[r²SCAN] Nb2V3Ru [R-3m, no. 166]: interband ε2 averaged over 800–2500 nm = 43
[r2SCAN+rVV10] Sr3Pd4Sb4 [Pmmm]: interband ε2 averaged over 800–2500 nm = 17
[r²SCAN] SrLaRh2In4 [Amm2, no. 38]: interband ε2 averaged over 800–2500 nm = 29
[r²SCAN] TiAuGaAl [Pmmm]: interband ε2 averaged over 800–2500 nm = 21
[r²SCAN] Ru2Zn3Sn2 [Pnma, no. 62]: interband ε2 averaged over 800–2500 nm = 12
[r²SCAN] YAl3Ge3 [R-3, no. 148]: interband ε2 averaged over 800–2500 nm = 7.5
[r²SCAN] V4FeRu3 [Pmmm, no. 47]: interband ε2 averaged over 800–2500 nm = 45
[r²SCAN] Sr2PdSn3 [Cm, no. 8]: interband ε2 averaged over 800–2500 nm = 29
[r²SCAN] MgRhBi [F-43m]: interband ε2 averaged over 800–2500 nm = 20
[r²SCAN] HoMoC2 [Pnma, no. 62]: interband ε2 averaged over 800–2500 nm = 25
[r²SCAN] Ru5GaGe4 [P4/mmm, no. 123]: interband ε2 averaged over 800–2500 nm = 16
[r²SCAN] Nb2Ir9Cu [P4/mmm]: interband ε2 averaged over 800–2500 nm = 55